At the r2SCAN+rVV10 level, the reaction HfH4* → Hf vacancy + HfH4(g) at a top Hf atom (originally bonded to 6 F; already out on the surface, 6.3 Å from its lattice site) on fluorinated m-HfO₂(-111) with 18.3 F/nm² (surface: rebuilt, cell area: 1.31 nm²) (remark: not checked against measurements; the last uptake includes an O atom's return to its site; the surface has many rebuilt forms, and lower ones may exist; the surface is metastable, as it has a lower form) shows a ΔE_des of the etch product of 4.05 eV.
According to r2SCAN+rVV10, the reaction Al(OiPr)* + 2 F* → AlF2(OiPr)(g) at the added Al atom (originally bonded to 5 F) on α-AlF₃(01-12) + 1 AlF₃ (cell area 1.92 nm²) (remark: not checked against measurements) has a ΔE_des of the etch product of 4.13 eV.